r²SCAN predicts that Ca6GeN6Si (R3) has a transverse elastic wave velocity in the polycrystal of 4.277 km s⁻¹ and a Debye temperature from elastic wave velocities of 561.5 K.
r²SCAN+D3(BJ)+SOC predicts that a neutral Cu vacancy (VCu) in Cu2MgS4Sb (I-42m) (32 atoms per supercell) has a density of states N(E) averaged over approximately EF ± 0.4 eV of 0.303 states/eV per atom.
LDA gives a neutral Au self-interstitial (Au_i) in Au3In (Pm-3m) (32-atom cell, Au-rich growth conditions) (remark: doubtful: it includes the strain energy of another functional's geometry) an E_form of 0.36 eV.
HSE06 predicts that Ge substituting for Mn in MnAl6 (Cmcm) (1 in 6) has a density of states N(E) averaged over approximately EF ± 0.4 eV of 0.272 states/eV per atom.